Computed values

Compound, Symmetry, Method, Formation energy [eV atom⁻¹]
trigonal GaInSiTeSe, No. 156, r2SCAN, -0.43